aqueous [Co(C$_4$H$_5$NO$_4$)(H$_2$O)$_3$] complex, octahedral, quartet, ligand bound by 1 amine N and 2 carboxyl O; ligand, in any protonation state: iminodiacetate
functional: B3LYP-D4/C-PCM with 12 explicit outer waters
average bond distance between Co and the carboxyl O of the ligand: 2.111 Å
d$_{av}$(Co–N_amine): 2.161 Å
mean Co–O(water) bond distance: 2.149 Å
number of H-bonds donated by the solute to the outer waters: 7
n$_{HB}$ accepted from outer-shell waters: 7

aqueous [Co(C$_4$H$_4$O$_6$)(H$_2$O)$_3$] complex, octahedral, quartet, ligand bound by 1 alcohol OH and 2 carboxyl O, protonated at alcohol O and coordinated alcohol O; ligand, in any protonation state: L-tartrate
functional: B3LYP-D4/C-PCM with 12 explicit outer waters
average bond distance between Co and the carboxyl O of the ligand: 2.114 Å
mean bond length from Co to the ligand's alcohol OH: 2.135 Å
mean Co–O(water) bond distance: 2.130 Å
number of H-bonds donated by the solute to the outer waters: 6
n$_{HB}$ accepted from outer-shell waters: 6